Simulation summary

| Formula | Space group | Case | Functional | Remark | Result |
|---|---|---|---|---|---|
| Co2PtTe6 | P-31m | - | PBEsol | - | volume 22.5 Å³/atom |
| ordered Al0.5Ga0.5N | P3m1 | point defect Si_Ga, substitution level 1/9 | r2SCAN | - | lattice constant a 3.145 Å; lattice constant c 5.097 Å; mean distance from the doped site to its 4 nearest neighbours 1.773 Å; change in volume per atom -0.025 % |
| CsAgTeCl6(11-20) | P312 | film 6.9 angstroms in thickness | HSE06 | doubtful: it includes the strain energy of another functional's geometry | surface energy 0.08 J/m2 |
| SrZnO2 | Pna21 | - | vdW-DF-cx | doubtful: it includes the strain energy of another functional's geometry | formation energy -2.25 eV/atom |
| HfSi2O6 | C2/c | point defect Sn_Si, Sn doping level: 25% | HSE06 | - | lattice constant a 9.966 Å; lattice constant b 9.336 Å; lattice constant c 5.523 Å; mean distance from the doped site to its 4 nearest neighbours 1.913 Å; change in volume per atom 5.711 % |
| V2TiMoO8(001) | Immm | film 9.8 angstroms in thickness | HSE06 | doubtful | electron affinity 5.24 eV |
| D022 TaAl3 | - | point defect Na_Ta, substitution level 1/9 | HSE06 | - | substitution energy 2.86 eV |
| ordered Al1.5In0.5Se5 | P1 | - | HSE06+D3 | - | density 4.390 g/cm³; mean distance to the nearest neighbour 2.396 Å; lattice constant a 3.902 Å; lattice constant b 7.798 Å; lattice constant c 12.65 Å; mean distance from In to its 4 nearest neighbours 2.599 Å |
| BaSr2Zn | - | (110)-oriented film, film thickness ~8 Å, plane indexed on the ordered lattice | PBEsol | - | lattice constant a 5.592 Å; lattice constant b 10.43 Å; mean distance to the nearest neighbour 3.486 Å; height between the outermost atoms 6.261 Å |
| Mg2ZrO4 | C2/m | point defect V_Zr (q = 0), supercell size: 42 atoms, reference: pure elements | PBEsol | - | formation energy 16.69 eV |
| TiNi9Sb2 | P4/mmm | - | LDA | - | density of states within about 0.4 eV of the Fermi level 0.661 states/eV per atom |
| Y2CoAl4Ge2 | I4/mmm | - | HSE06 | - | density of states within about 0.2 eV of the Fermi level 0.173 states/eV per atom |